{"compound": "ZrTi2N3", "space_group": "P-3m1", "system": "(10-10) surface, 10.6 Å film", "method": "GGA-PBEsol", "vacuum work function [eV]": 4.0}
{"compound": "Ni2GeSi", "space_group": "P21", "system": "(001) surface, 4.7 Å film", "method": "GGA-PBE", "vacuum work function [eV]": 4.5}
{"compound": "Ca2CuO2Cl2 (100)", "space_group": "I4/mmm", "system": "thickness t = 5.7 Å", "method": "DFT-LDA", "vacuum work function [eV]": 4.9}
{"compound": "ordered Hf0.75Zr0.25N (11-20)", "space_group": "R-3m", "system": "thickness t = 6.4 Å", "method": "GGA-PBEsol", "vacuum work function [eV]": 3.4}
{"compound": "FeNiB2", "space_group": "Amm2", "system": "(110) surface, 4.1 Å film", "method": "GGA-PBEsol", "vacuum work function [eV]": 5.4}
{"compound": "trigonal BaSi2", "space_group": "P-3m1", "system": "(11-20) surface, 4.0 Å film", "method": "DFT-LDA", "vacuum work function [eV]": 3.6}
{"compound": "TiAsCl", "system": "neutral As vacancy in a sheet, supercell of 36 atoms", "method": "RPBE", "remark": "doubtful", "vacuum work function [eV]": 4.2}
{"compound": "L10 PdNi (110)", "space_group": "P4/mmm", "system": "thickness t = 7.5 Å", "method": "r2SCAN+rVV10", "vacuum work function [eV]": 5.0}
{"compound": "TaZrCu", "space_group": "I4mm", "system": "(100) surface, 7.2 Å film", "method": "r2SCAN+SOC", "vacuum work function [eV]": 3.8}
{"compound": "PtSb2 (10-10)", "space_group": "P-3m1", "system": "thickness t = 13.8 Å", "method": "PBE+D3(BJ)-ATM+SOC", "vacuum work function [eV]": 4.5}
{"compound": "rutile-type PdF2", "space_group": "P42/mnm", "system": "(001) surface, 8.7 Å film", "method": "DFT-LDA", "vacuum work function [eV]": 5.9}
{"compound": "3R-NbS2", "system": "atomically thin sheet, 4-layer", "method": "rev-vdW-DF2", "vacuum work function [eV]": 6.3}
{"compound": "PtCo2Si6 (001)", "space_group": "Immm", "system": "thickness t = 22.8 Å", "method": "GGA-PBEsol", "vacuum work function [eV]": 5.0}
{"compound": "CoPtAl2 (110)", "space_group": "P4/mmm", "system": "thickness t = 6.4 Å", "method": "r2SCAN meta-GGA", "remark": "doubtful", "vacuum work function [eV]": 4.9}
{"compound": "Hf2TiC3", "space_group": "I4/mmm", "system": "(110) surface, 9.0 Å film", "method": "r2SCAN meta-GGA", "vacuum work function [eV]": 4.1}
{"compound": "Ru5Rh2", "space_group": "C2/m", "system": "(100) surface, 4.4 Å film", "method": "r2SCAN meta-GGA", "vacuum work function [eV]": 4.7}
{"compound": "trigonal Te", "space_group": "P3121", "system": "(10-11) surface, 15.8 Å film", "lab value": "Te (P3121): work function 4.7 eV (contact potential)", "method": "GGA-PBE", "remark": "doubtful: the cells may differ in a second way, such as a distortion that only some of them made, so their differences needn't come from the stated change", "vacuum work function [eV]": 4.6}
{"compound": "W3Ag", "space_group": "Cmmm", "system": "(010) surface, 8.8 Å film", "method": "r2SCAN+rVV10", "vacuum work function [eV]": 4.9}
{"compound": "CoNi2Al3", "space_group": "P4/mmm", "system": "(110) surface, 4.0 Å film", "method": "GGA-PBEsol", "vacuum work function [eV]": 4.8}
{"compound": "PtO (101)", "space_group": "P42/mmc", "system": "thickness t = 8.0 Å", "method": "GGA-PBEsol", "vacuum work function [eV]": 5.6}
{"compound": "Ni (110)", "space_group": "Fm-3m", "system": "thickness t = 3.7 Å", "lab value": "work function 5.04 eV (fcc, single crystal, (110) face, photoemission)", "method": "DFT-LDA", "vacuum work function [eV]": 4.4}
{"compound": "La", "system": "(0001) film, about 9 Å thick, with Y for the outermost La", "method": "r2SCAN meta-GGA", "vacuum work function [eV]": 3.3}
{"compound": "MgIn2", "system": "slab model of the (010) surface, t_film ≈ 9 Å, surface ∥ parent {001}_tet", "method": "GGA-PBEsol", "vacuum work function [eV]": 4.0}
{"compound": "ZrPtSi (010)", "space_group": "Pnma", "system": "thickness t = 5.9 Å", "method": "GGA-PBEsol", "vacuum work function [eV]": 4.5}
{"compound": "PdNiSi2 (010)", "space_group": "Pmc21", "system": "thickness t = 17.8 Å", "method": "GGA-PBEsol", "vacuum work function [eV]": 4.3}
{"compound": "fcc Ru (311)", "system": "thickness t = 11.5 Å", "lab value": "Ru (P63/mmc): work function 4.52 eV (mean of literature values, surface cleanliness less certain)", "method": "optB88-vdW", "vacuum work function [eV]": 4.8}
{"compound": "HfMoCN (11-20)", "space_group": "P3m1", "system": "thickness t = 4.5 Å", "method": "r2SCAN meta-GGA", "vacuum work function [eV]": 3.8}
{"compound": "ordered Zr0.5Ti0.5Si2 (010)", "space_group": "Amm2", "system": "thickness t = 7.2 Å", "method": "r2SCAN meta-GGA", "vacuum work function [eV]": 4.4}
{"compound": "NbTiO4 (100)", "space_group": "Cmmm", "system": "thickness t = 6.7 Å", "method": "GGA-PBEsol", "vacuum work function [eV]": 4.7}
{"compound": "CoCuSn2 (10-10)", "space_group": "P-3m1", "system": "thickness t = 10.3 Å", "method": "GGA-PBEsol", "vacuum work function [eV]": 4.3}
{"compound": "C40 NbSi2", "space_group": "P6222", "system": "(0001) surface, 4.4 Å film", "lab value": "NbSi2 (P6222): work function 4.19 eV (298 K)", "method": "GGA-PBE", "vacuum work function [eV]": 4.1}
{"compound": "Ti2NbN3 (001)", "space_group": "I4/mmm", "system": "thickness t = 6.4 Å", "method": "r2SCAN+rVV10", "vacuum work function [eV]": 3.0}